Calculated properties

crystal	symmetry	system	theory	surface energy [J/m2]
Hf2FePtSb2	I-42d	(110) surface, 6.6 Å film	PBEsol	1.82